formula & space group & system & functional & result & expt. \\
\hline
baddeleyite-type TiO2 & P21/c & (001) surface, 5.0 Å film & r²SCAN & electron affinity (EA) 4.58 eV & TiO2 (rutile, P42/mnm): electron affinity = 4 eV \\
Zr$_{3}$Te$_{2}$S & R32 & (10-10) face, 9.2-Å-thick slab & HSE03 & calculated electronic band gap 0.00 eV & - \\